First-principles data

[HSE06 (relaxed in HSE06)] N_O in a-In2O3, at an O site with original In–O bond lengths of 2.02, 2.10 and 2.16 Å (remark: a learned potential made the glass; not checked against measurements, and a related check on crystals missed; one site in one model): transition level below conduction band (+1/0) = 0.49 eV, transition level below conduction band (0/-1) = -0.08 eV, transition level above valence band (+1/-1) = 2.01 eV, transition level above valence band (+1/0) = 1.73 eV, transition level above valence band (0/-1) = 2.30 eV